Computed values

At the DFT-r2SCAN level, Al6Fe5Mn [C2/m, no. 12] shows a volume of 12.7 Å^3/atom. According to r²SCAN+U, MoO5P [Cc, no. 9] has a r2SCAN+U BTE phonon MFP at 50% thermal conductivity accumulation at 300 K of 29.1 nm and a Γ_4ph/Γ_total of heat-carrying phonons at 300 K (r2SCAN+U, BTE) of 18.5 %. At the r²SCANh level, BeMgSi2As4 [I-4, no. 82] shows a formation energy per atom of -0.33 eV atom⁻¹. In the lab, Lu2SiO5 (C2/c) shows a thermal conductivity of 5.3 W/(m K) (monoclinic C, single crystal). According to Boltzmann equation in r²SCAN, X2-Lu2SiO5 [C2/c, no. 15] has a r2SCAN BTE coherent share of κ_lat at 300 K of 10.96 %, a ratio of largest to smallest principal lattice thermal conductivity at 300 K from the phonon Boltzmann equation at the r²SCAN level of 1.16, a r2SCAN BTE phonon thermal conductivity κph in the direction of poorest heat conduction at 300 K of 3.20 W/(m K), a mean phonon Γ/ω at 300 K (r2SCAN BTE) of 1.83 % and a Tr(κL)/3 (r2SCAN, T = 300 K) of 3.53 W/(m K). According to DFT-r2SCAN, Ba5SbI4 [I4/m, no. 87] has an RMS Fermi velocity vF,rms of 6.09 10⁵ m/s, a plasma frequency along the a axis of 3.26 eV, an ωp,b of 3.26 eV and an ωp,c of 3.83 eV. According to HSE06, on the structure from r²SCAN, of the electrons alone, at long wavelengths, BaAg(SO4)2 [C2/m] has a refractive index n of 1.737 and a Δn of 0.401. At the Eliashberg theory (on r²SCAN's linear response, with PBEsol's spin-orbit correction) level, Ta5Nb3 [P4/mmm] shows a r2SCAN superconducting coherence length in the clean limit, including any spin-orbit correction of 29 nm, a product λ⟨ω²⟩ of EPC constant and mean square phonon frequency in r2SCAN, with any SOC correction of 258 meV² and an electron-phonon-coupling-weighted log-average phonon energy of 12.7 meV. According to DFT-HSE06, ZrMgN2 [R-3m, no. 166] has a net spin moment of 0.00 μB per atom. At the DFT-r2SCAN level, UTlO3 [Pm-3m, no. 221] shows a formation energy per atom of -2.77 eV atom⁻¹. According to DFT-r2SCAN, ZnCoSc2 [P4/mmm, no. 123] has a formation energy per atom of -0.38 eV atom⁻¹. According to G0W0@r²SCAN, Ni2ScSi2 [I4/mmm, no. 139] has a G0W0 quasiparticle lifetime of electrons 2 eV above the Fermi level of 7.8 fs, a G0W0 electron inelastic mean free path at 2 eV of 3.2 nm, a G0W0 electron inelastic mean free path at 5 eV of 1.0 nm, an inelastic lifetime τ of 2 eV holes in the G0W0 approximation of 3.9 fs and a hole λ_inel (2 eV, G₀W₀) of 0.6 nm. According to DFT-r2SCAN, BeZn2MgO4 [I-42m, no. 121] has a lattice contribution to the thermal conductivity at 300 K, maximized over direction (Boltzmann equation, r2SCAN functional) of 30.17 W/(m K). Experiment gives Mg2SiO4 (Pnma) a thermal conductivity of 0.034 W/(cm K) (ceramic, 298 K, sintered, bulk density 2.8 g/cm3). According to Boltzmann equation in r²SCAN, Mg2SiO4 [Fd-3m] (temperature: 300, grain: 50) has a r2SCAN BTE lattice thermal conductivity at 300 K, averaged over x, y and z of 33.36 W/(m K), a r2SCAN BTE phonon thermal conductivity κph in the direction of poorest heat conduction at 300 K of 33.36 W/(m K), a ratio of largest to smallest principal lattice thermal conductivity at 300 K from the phonon Boltzmann equation at the r²SCAN level of 1.00, a mean phonon Γ/ω at 300 K (r2SCAN BTE) of 0.79 %, a r2SCAN BTE coherent share of κ_lat at 300 K of 1.96 % and a mean phonon thermal conductivity κph at 300 K and 50 nm grain size calculated with the r2SCAN functional of 15.0 W/(m K). At the DFT-r2SCAN level, Mg4Sb2O9 [P-3c1, no. 165] shows a theoretical Eg^dir of 3.80 eV. At the DFT-r2SCAN level, a (111) slab of CoFe [Fd-3m, no. 227] shows a specific surface energy of 2.65 J/m^2. According to DFT-HSE06, In2CaF8 [C2/m, no. 12] has a theoretical E_gap of 6.71 eV.